Y₈CAs₃Te₄ (R-3m, No. 166) by r²SCAN+rVV10 -> states at the Fermi level 0.36 per eV per atom
GaBaGe (P-6m2, No. 187) by r²SCAN -> states at the Fermi level 0.42 per eV per atom
Pd₄CoTi₅ (Pmm2, No. 25) by r²SCAN -> states at the Fermi level 0.90 per eV per atom
NbBa₂S₄ (I4/mmm, No. 139) by r²SCAN+rVV10 -> states at the Fermi level 0.29 per eV per atom
InVIr₂ (P4/mmm, No. 123) by r²SCAN -> states at the Fermi level 0.44 per eV per atom
Sc₄Sb₃ (I-43d, No. 220) by r²SCAN -> states at the Fermi level 0.34 per eV per atom
Y₂AsSe (P4/mmm, No. 123) by r²SCAN -> states at the Fermi level 0.31 per eV per atom
Ca₃LiCs₄Br₁₂ (Im-3m, No. 229) by r²SCAN+rVV10 -> states at the Fermi level 0.65 per eV per atom